Simulation summary

formula; symmetry; case; method; remark; result; experiment
Ca1 Ru3 Ta2; P4/mmm, #123; -; r2SCAN; -; bulk modulus 148 GPa; -
F2 N1 P1; Cmc2₁, #36; Ge_{N} center, 1 in 8; PBEsol+D3(BJ); doubtful: it includes the strain energy of another functional's geometry; substitution energy 3.6 eV; -
Fe3Ni5; Cmmm; Zn substituting for Ni (site 2 of 3), 1 in 20; r2SCAN; -; "density of states within about 0.4 eV of the Fermi level 0.645 states/eV per atom; spin polarisation near the Fermi level -57.97 %; net spin moment of the cell 47.56 μB; largest spin moment on one atom 3.015 μB"; -
Ge1 Ni1 Pt5 Si2(010); Amm2, #38; 5.8 Å film; HISS; -; work function 5.3 eV; -
Cu2 Sn1 Te3; Imm2, #44; Pb_{Cu} center, 1 in 10; r2SCAN; -; substitution energy 0.7 eV; -
ordered In₀.₈₇₅Ga₀.₁₂₅Se₀.₇₅S₀.₂₅; P1, #1; Gaᵢ× center, 32-atom cell, from the pure elements; rVV10; doubtful; formation energy 1.1 eV; -
Al2O3; Pbcn; Zr substituting for Al, 1 in 16; PBEsol+SOC; -; "net spin moment of the cell 0.999 μB; largest spin moment on one atom 0.672 μB; largest orbital moment on one atom, in size 0.032 μB"; -
Nb2 Ru5 Ta1(100); Pbam, #55; 10.8 Å film; PBEsol; -; surface energy 3.1 J/m²; -
Ca2 Pd3; -; (110) slab, about 9 Å thick, with Ba for the outermost Ca; r2SCAN; -; calculated band gap 0.0 eV; -
Al2 As2 In1 P1; P3m1, #156; Si_{Al} center (site 4 of 4), 1 in 16; r2SCAN; -; calculated widest gap near the Fermi level 0.293 eV; -
Au2 Mg1 Mn1(110); Fm-3m, #225; 9.0 Å film; r2SCAN; -; calculated band gap 0.0 eV; -
Bi1 La2 Te1(001); I4₁/amd, #141; 9.7 Å film; r2SCAN+SOC; doubtful; density of states within about 0.2 eV of the Fermi level 0.426 states/eV per atom; -
In1 Ni4 Sb1; Cmcm, #63; -; MACE-MPA-0 (machine-learned potential); -; bulk modulus 132 GPa; -
ordered Zn₀.₅Cd₀.₂₅Hg₀.₂₅As₂; C222, #21; -; r2SCAN; -; "density 6.132 g/cm³; mean distance to the nearest neighbour 2.504 Å; lattice constant a 10.84 Å; lattice constant b 11.42 Å; lattice constant c 4.563 Å; mean distance from Cd to its 4 nearest neighbours 2.741 Å"; -
Ir3 Ni7(110); C2/m, #12; 10.4 Å film; HSE06; doubtful: it includes the strain energy of another functional's geometry; surface energy 2.5 J/m²; -
Ge1 Mn3; P6₃/mmc, #194; Be_{Ge} center, 25% Be; r2SCAN; -; "density of states within about 0.4 eV of the Fermi level 0.706 states/eV per atom; spin polarisation near the Fermi level -36.40 %; net spin moment of the cell 40.84 μB; largest spin moment on one atom 3.554 μB"; -
Nb2 Rh3 Ta1; P4/mmm, #123; -; HSE06; -; density of states within about 0.4 eV of the Fermi level 0.663 states/eV per atom; -
Al3 Mn1 V12; Pmmm, #47; v_{Al}× center (site 1 of 2), 32-atom cell, from the pure elements; MACE-MPA-0 (machine-learned potential); -; formation energy 3.2 eV; -
Ga2 V1 Zr6(10-10); P-62m, #189; 13.0 Å film; PBEsol; -; "mean distance to the nearest neighbour 2.763 Å; distance between the film's outermost nuclei 11.22 Å; shortest distance between two atoms 2.639 Å"; -
Au1 Ba2 Se1; Cmcm, #63; -; r2SCAN+SOC; -; density of states within about 0.4 eV of the Fermi level 0.536 states/eV per atom; -
Sr4IrAu; P4/mmm; (101) surface, 4.2 Å film; PBEsol; doubtful; density of states within about 0.2 eV of the Fermi level 0.484 states/eV per atom; -
Hf1 Ir1 Rh2; P4/mmm, #123; Oᵢ× center, 32-atom cell; r2SCAN+D3(BJ)-ATM; -; density of states within about 0.4 eV of the Fermi level 0.706 states/eV per atom; -
NbVF6; Fm-3m; Hf substituting for Nb, 1 in 4; LDA; not the ground state; substitution energy -4.0 eV; -
hexagonal delafossite ScCuO₂; -; S_{O} center, 1 in 16; HISS; -; "calculated widest gap near the Fermi level 3.877 eV; calculated gap between filled and empty levels 3.877 eV"; undoped ScCuO2 (phase not stated): optical gap = 3.3 eV
ordered MoS₁.₇₅Se₀.₂₅; P3m1, #156; V_{S}× center (site 5 of 7), 36-atom cell, from the pure elements; MACE-MPA-0 (machine-learned potential); doubtful: it includes the strain energy of another functional's geometry; formation energy 2.3 eV; -
HgZnTe2; Pna21; neutral Hg vacancy, 32-atom cell, from the pure elements; HSE06; doubtful: it includes the strain energy of another functional's geometry; formation energy 2.5 eV; -
Bi1 K1 Te2(10-10); R-3m, #166; 6.5 Å film; LDA; doubtful: the k-mesh, or the interpolation on it, may be too coarse; work function 3.7 eV; -
Co6Fe3Al2In; Immm; -; MACE-MPA-0 (machine-learned potential); -; volume 12 Å³ per atom; -
Nb2 Ta1 W8; C2/m, #12; -; PBEsol; -; volume 16 Å³ per atom; -
Au2 Ca1 Mg1(11-20); R-3m, #166; 11.6 Å film; PBEsol; -; calculated band gap 0.0 eV; -
KZnP; -; (11-20) film, about 8 Å thick; PBEsol; -; "lattice constant a 6.997 Å; lattice constant b 10.03 Å; mean distance to the nearest neighbour 2.541 Å; height between the outermost atoms 6.763 Å"; -
chalcopyrite copper indium diselenide; -; Rh_{In} center, 1 in 8; r2SCAN; -; "lattice constant a 5.806 Å; lattice constant c 11.40 Å; mean distance from the doped site to its 4 nearest neighbours 2.427 Å; change in volume per atom -2.286 %"; -